Simulation summary

Formula, Space group, Case, Method, Remark, Result
Ga₃SeS₂, "C2/m, no. 12", +1.6% biaxial strain in the (010) plane, DFT-LDA, -, mean electron effective mass 0.15 electron masses
NaBi, P4/mmm, -, DFT (PBE), -, density of states within about 0.2 eV of the Fermi level 0.350 states/eV per atom; mean Fermi velocity 11.25 10⁵ m/s
ordered In₀.₈Al₀.₂Sb, "Imm2, no. 44", -, DFT (PBEsol), -, longest distance from Al to its first shell of neighbours 2.711 Å
RbAu, Pm-3m, -, HSE06+D3(BJ), -, calculated band gap 0.21 eV
ordered Sn₀.₂Si₀.₈C, "P3m1, no. 156", +0.75% biaxial strain in the (0001) plane, HSE06@PBE, -, calculated band gap 1.80 eV
orthorhombic tridymite (SiO₂), "C222₁, no. 20", "+2% uniaxial strain along [010], other dimensions held", DFT (PBE), -, mean distance to the nearest neighbour 1.621 Å; shortest distance from Si to its first shell of neighbours 1.617 Å; longest distance from Si to its first shell of neighbours 1.627 Å
TaNbN2, P3m1, -, DFT (PBE), -, volume 13.2 Å³ per atom
Ba₂AlTaO₆, "P4/mmm, no. 123", +1% biaxial strain in the (001) plane, DFT (PBEsol), -, volume 13.0 Å³ per atom
NbW₃S₈, "Pmm2, no. 25", -, rev-vdW-DF2, -, density of states within about 0.4 eV of the Fermi level 0.276 states/eV per atom
RuPd₂NiSi₄, "Pm, no. 6", +2.4% uniaxial strain along [100], DFT (PBEsol), -, lattice constant a 5.732 Å; lattice constant b 3.079 Å; lattice constant c 6.148 Å; density 7.422 g/cm³; mean distance to the nearest neighbour 2.373 Å; shortest distance from Ni to its first shell of neighbours 2.320 Å
B2 CuPd, Pm-3m, -, r2SCAN meta-GGA, -, mean Fermi velocity 4.236 10⁵ m/s
ordered Cd₀.₂₅Zn₀.₇₅O, "Pm, no. 6", +1.5% biaxial strain in the (001) plane, DFT (PBE), doubtful: the gap is so narrow that the bands may be inverted, mean electron effective mass 0.07 electron masses